formula & space group & method & result \\
\hline
CuMnF$_4$ & Pmc2$_1$ & r²SCAN+U & mean atomic volume 13.3 Å³ per atom \\
ScBeCH & P-6m2 & r²SCAN+rVV10 & mass density 3.51 g/cm3; decomposition energy (negative if stable) 35 meV/atom; crystal binding energy relative to isolated atoms 5.09 eV atom⁻¹; DOS at the Fermi level 0.01 per eV per atom \\